We ran HSE06 on C on the N sublattice near the interface of an Al<sub>0.25</sub>Ga<sub>0.75</sub>N film pseudomorphic to GaN(0001) (4.2 Å into the GaN from interface 1, the Ga face, (0001), of GaN against Al0.25Ga0.75N) (remark: one site in one model; this method missed its lab check) and found that its +1/0 CTL relative to the GaN VBM is 0.15 eV and its 0/-1 CTL relative to the GaN VBM is 0.78 eV. When the surface reaction CH<sub>3</sub>CH<sub>2</sub>OH(ads) + F(ads) → CH<sub>3</sub>CH<sub>2</sub>O(ads) + HF(ads) on Pt(111) is calculated with r²SCAN+rVV10//rev-vdW-DF2 (remark: the same calculation in rev-vdW-DF2 missed its lab check; a lower minimum lies just before the saddle; the top lies below the separated reactants or products), the activation energy relative to the separately adsorbed reactants is -0.17 eV. When an O atom (bonded to 1 In, 1 Ga and 1 Zn; 2.87 Å from the defect) at an O vacancy holding one H (charge +1; as H on metal; the missing O was bonded to 4 In; nearest metals In at 2.0 Å, In at 2.0 Å, In at 2.3 Å, In at 3.6 Å and In at 3.6 Å) in amorphous 5:1:3 indium-gallium-zinc oxide is calculated with LAK on r²SCAN geometries (remark: such values missed their lab check; a learned potential made the glass), the C_Q (e²qQ/h) of ¹⁷O is -4.71 MHz. When a C atom (in C4H10Ga; bonded to 2 H, C and Ga; one of 2 alike) of the adsorbed product of the step GaEt3 → GaEt2* + Et* on bare, unpassivated (100) TiN (coverage 0.86 per nm²) is calculated with r²SCAN ΔSCF on r²SCAN+rVV10 geometries (remark: its lab check passed, but had no case like this; the product may have lower forms), the binding energy of the C 1s photoemission line (zero at the Fermi level, calibrated using one measured line) is 284.16 eV. We ran r²SCAN on r²SCAN+rVV10 geometries on a C atom (bonded to 3 H and In; C-In 2.24 Å; one of 2 alike) of intact adsorbed InMe3 on bare, unpassivated (10-10) GaN (coverage 1.01 per nm²) (remark: at best metastable, as a reacted form is lower) and found that its atoms-in-molecules (AIM) charge on C in the ground state is -0.44 e, its QTAIM charge of C in the presence of the core hole, including the hole's charge is -1.24 e and its ΔN<sub>Bader</sub> of the adsorbate (core-hole state minus ground state, overestimates charge transfer) is 0.19. We ran r²SCAN on interstitial H near the interface of HfO2/SiO2 on Si0.75Ge0.25(001) strained to Si (0.6 Å into the Si0.75Ge0.25 from interface 1, the upper (001) face of Si0.75Ge0.25 against SiO2, bonded to 2 Si at charge +1, bonded to 1 Si at charge -1) (remark: one site in one model; its rebonding leaves an atom further out short of a bond; the same calculation in HSE06 missed its lab check) and found that its effective U for charge state 0 is -0.38 eV. We ran HISS on the (Sc<sub>Al</sub>–Vac<sub>Al</sub>) defect complex in aluminum nitride (AlN) (net spin 3 μB at charge 0 and 2 μB at charge -1) (remark: the spin is unsure; the carrier changes its orbital on the way; from an extrapolated curve; such barriers missed their lab check, and real ones can be far lower) and found that its classical barrier for hole capture at charge state -1 (configuration-coordinate diagram) is 0.63 eV. We ran PBEsol on r²SCAN geometries on Be diffusing by the vacancy mechanism in ruthenium aluminide (RuAl) (space group Pm-3m, #221) (on Al's site, paired with a vacancy of Al) (remark: not checked against measurements; the vacancy wasn't relaxed in its final electronic state; in the lowest pair an atom of Ru has filled the Al vacancy and left its own site empty) and found that its impurity–vacancy binding energy (positive if attractive) is 0.05 eV. When an intermediate of the gas-phase oxidative addition MoI4 + N2H4 → Mo(NH2)2I4 (triplet, with both the old and the new bonds) is calculated with r²SCAN-D4//ωB97X-D3(BJ) (remark: not checked against measurements), the H(298 K) − ΣH(free reactants, 298 K) is -90.7 kJ mol⁻¹. We ran HSE06 on the (P<sub>Si</sub>–Vac<sub>Si</sub>) defect complex in 3C-silicon carbide (space group F-43m, #216) (3C polytype, charge -1, spin 1, about Cs symmetry, nucleus: Si with 4 C at 1.83 to 1.91 Å, 1.83 Å from the atom with the most spin, mean of 2 alike) (remark: the isotropic part lacks core polarization) and found that its ²⁹Si isotropic hyperfine coupling constant is 11.7 MHz and its anisotropic part b of the silicon-29 hyperfine interaction (where A∥ = a + 2b) is -0.39 MHz. When the reaction MoF6* + Al* → MoF5* + AlF* on Mo(321) precovered with 5.4 Al per nm² (1.11 nm² cell) is calculated with rev-vdW-DF2 (remark: further bonds break past the saddle), the Mo–F distance in the transition state, breaking bond is 2.07 angstrom, the d<sub>TS</sub>(F-Al), forming bond is 2.50 angstrom, the magnitude of the TS imaginary frequency with the slab atoms held fixed is 140 cm-1, the q<sub>ads</sub>(TS), net Bader charge is -1.89 e and the ZPE correction to E<sub>a</sub>,fwd is -0.02 eV. We ran r²SCAN on Zr diffusion along the Σ5 (310)[001] symmetric tilt grain boundary in fcc Cu (remark: this method missed its lab check) and found that its [1-30] diffusion activation energy, migration plus any defect formation is 2.28 eV. When S migration by the interstitial mechanism in TaSi2 (space group P6222) (at rest S takes a site of Si and pushes that atom out, at the highest saddle for diffusion along [001], S next to 4 Si and 4 Ta, host Si displaced off the lattice sites) is calculated with r²SCAN (remark: rough, from a coarse k-mesh), the V<sub>rel</sub> is 17.5 Å3. When rock-salt MgO with 2 Ti for Mg and 2 Mg vacancies in 16 formula units (lowest arrangement found, stress-free, space group C2/m) is calculated with DD-PBE0 on r²SCAN+rVV10 geometries (remark: not checked against measurements), the calculated energy band gap is 5.59 eV. When the band of the umbrella of CH3 bonded to Al (the higher in wavenumber of 2 such; one mode per cell) at the reacting site before the step AlMe2* → AlMe* + Me* (earlier: AlMe3 monomer dissociates at its bond to Me) on adsorbate-free amorphous InGaZnO<sub>4</sub> (1.2 nm² cell) is calculated with rev-vdW-DF2 (remark: not checked against measurements; one small patch, and a learned potential made the glass), the infrared intensity per cell for polarization perpendicular to the surface is 0.0 km/mol. We ran ωB97M-V//ωB97X-D3(BJ) on the gas-phase dissociation As(SMe)3 → As(SMe)2 + SMe (remark: not checked against measurements) and found that its bond dissociation energy (BDE) at 0 K is 2.43 eV. When an F atom (in a molecule with no bond to the surface; bonded to Cl; one of 2 alike) of intact adsorbed ClF3 on a-Al<sub>2</sub>O<sub>3</sub> (7.2 F/nm²) (coverage 0.90 per nm²) is calculated with HSE06 ΔSCF on r²SCAN+rVV10 geometries (remark: not checked against measurements; one small patch, and a learned potential made the glass; the surface is metastable, as it has a lower form; partly dissociated, with a bond stretched by over 18%; a bond of the surface opens; less sure, as electrons probably drifted into a level that the hole pulls down), the core-level F 1s binding-energy shift relative to F bonded to Cl in gaseous ClF<sub>3</sub>, a mean over 2 such atoms is 0.60 eV. We ran LAK on r²SCAN geometries on an O atom (bonded to 2 In and 1 Zn; 3.71 Å from the defect) at two interstitial H from a split H2 (charge 0; as one H on metal and a hydroxyl; the metals nearest to either H are Zn at 1.6 Å, In at 2.7 Å, In at 2.8 Å, Zn at 2.8 Å and In at 3.1 Å) in amorphous 2:1:2 indium-gallium-zinc oxide (remark: such values missed their lab check; a learned potential made the glass; the sign means little, as η is near 1) and found that its C_Q (e²qQ/h) of ¹⁷O is 4.37 MHz. We ran PBEsol on HSE06 geometries on Ba on Hf's site next to Ta on Hf's site in monoclinic HfO2 (space group P21/c) (charge 0, spin 1/2, about C1 symmetry, nucleus: Ta with 7 O at 1.85 to 2.24 Å, part of the defect, 4.68 Å from the atom with the most spin) (remark: transition-metal guests' couplings missed their lab check; this charge is never the stable one; the PAW potential made test molecules' isotropic parts too large; the isotropic part lacks core polarization) and found that its isotropic hyperfine coupling constant of ¹⁸¹Ta is -0.85 MHz. We ran r²SCAN+rVV10 on a free-standing (100) slab of tetragonal (P42/nmc) Hf<sub>0.5</sub>Zr<sub>0.5</sub>O<sub>2</sub> with 8 cation layers (indexed on a 3.6 × 3.6 × 5.2 Å cell, Hf and Zr in alternate planes, at -3% biaxial strain, bare) (remark: not checked against measurements; the film left that phase as it relaxed, and what it became depends on the search) and found that its average bond distance in metal layer 1 counting inward from the surface (mean of top and bottom) is 2.087 angstrom, its average bond distance in metal layer 2 counting inward from the surface (mean of top and bottom) is 2.125 angstrom, its average bond distance in metal layer 3 counting inward from the surface (mean of top and bottom) is 2.131 angstrom and its average bond distance in metal layer 4 counting inward from the surface (mean of top and bottom) is 2.127 angstrom. We ran rev-vdW-DF2 on the band of the O-H stretch of weakly hydrogen-bonded OH bonded to Si (the higher in wavenumber of 2 such; 2 modes per cell) at the reacting site before the step Ru(chd)(CO)3 → Ru(chd)(CO)2* + CO (chd = 1,3-cyclohexadiene) on low-cristobalite SiO<sub>2</sub>(101) (single-silanol coverage: 4.9 nm⁻²) (1.6 nm² cell) and found that its mean internuclear distance r of the bonds taking part in the stretch is 0.976 angstrom. When the Zn impurity in a Σ3 [1-10](112) symmetric tilt boundary of FCC Ir (substituting for Ir, 5.52 solute atoms per nm²) is calculated with r²SCAN, the nearest-neighbour Zn–Ir spacing (minimum) is 2.65 angstrom, the nearest-neighbour Zn–Zn spacing (minimum) is 2.72 angstrom, the q<sub>Bader</sub>(Zn solute) is 0.62 e and the segregation-induced normal expansion of the grain boundary, relative to the undecorated boundary is -0.06 angstrom. When the reaction C2H5* + H* → C2H6(g) (recombinative desorption) at two neighbouring top atoms (N-C2H5 and N-H) on H-precovered InN(000-1), reaction site excepted (H on three top atoms in four, 1.30 nm² cell) is calculated with transition-state theory on rev-vdW-DF2//r²SCAN+rVV10 (remark: r2SCAN+rVV10 missed its lab check on barriers; a spin crossing wasn't calculated; its electronic state is in doubt), the log k (base 10, s⁻¹), 400 °C is -11.6, the log k (base 10, s⁻¹), 550 °C is -6.6 and the log k (base 10, s⁻¹), 700 °C is -3.1. We ran rev-vdW-DF2 on an ordered monolayer of the carboxylic acid C5H10O2 (R-COOH → RCOO* + ½ H2, R = butyl) on pristine (110) face of NiAl (4.33 molecules per nm², 1 per cell) (remark: not checked against measurements) and found that its energy of reaction per attached molecule starting from the unfunctionalised substrate and the gas (negative if downhill) is -1.79 eV, its monolayer formation energy per unit area from the uncoated surface and the gas (negative if favourable) is -7.7 eV/nm² and its WF of the uncoated surface is 4.97 eV.